Computed values

Within DFT-PBEsol, a neutral Sc-site vacancy in rocksalt ScC (54 atoms/cell) is found to have a density of states within about 0.4 eV of the Fermi level of 0.699 states/eV per atom.
Ti on the vanadium site in SbVS4 (space group No. 187) (substituted fraction x = 1/4) was studied in DFT (LDA), where its density of states within about 0.4 eV of the Fermi level equals 0.553 states/eV per atom and its spin polarisation near the Fermi level equals -4.58 %.